Calculated properties

Task: estimate the r2SCAN+rVV10//rev-vdW-DF2 result for the reaction Ru(hfac)2(CO)2* → Ru(hfac)(CO)2* + hfac* on Ru(0001) precovered with 5.0 H per nm² (1.59 nm² cell, hfac: hexafluoroacetylacetonate) (remark: the same calculation in rev-vdW-DF2 missed its lab check on clean surfaces' barriers; the search may have missed a lower arrangement of the layer; DFT didn't follow the whole path).
Answer: barrier height from the adsorbed reactant to the transition state 0.87 eV